compound & symmetry & system & theory & remark & result \\
\hline
SnBiSbTe4 & - & sheet, -1% biaxial strain in its plane & GGA-PBEsol & - & electron effective mass 0.10 m0 \\
ordered Ta$_{0.5}$Nb$_{0.5}$C & P-6m2 & - & PET-OMat-S (machine-learned potential) & - & cell volume per atom 11.7 Å³/atom \\
CrTi2VC4 & C2/m & - & MACE-MPA-0 (machine-learned potential) & - & heat of formation -0.59 eV/atom \\
ordered Cu$_{2}$P$_{0.5}$As$_{0.5}$ & P4mm & - & LDA & - & calculated VBM–CBM gap 0.00 eV \\
MnFeCo3Ni3 & P4mm & +4.5% uniaxial strain along [001] & MEAM (force field) & - & cell volume per atom 11.4 Å³/atom \\
Au3 K1 O2 & P-3m1 & - & GGA-PBE & - & cell volume per atom 25.3 Å³/atom \\
Bi1 P2 Rb1 Se6 & P2$_{1}$ & - & PBE+D4 & doubtful & hole effective mass (harmonic mean over directions) 1.297 m0 \\
C1 Si3 & P3m1 & +0.5% equibiaxial strain in (0001) & GGA-PBEsol & - & calculated VBM–CBM gap 0.00 eV \\